Calculated properties

We ran r²SCAN on Re diffusing interstitially in hexagonal Ti₂AlN (P6₃/mmc) and found that its magnetic moment of Re in the lowest-energy state is 0 μB, its ΔV_rel (ground state) is 13.1 Å3, its closest Re-Al contact in the lowest-energy structure is 2.33 angstrom and its closest Re-Ti contact in the lowest-energy structure is 2.59 angstrom.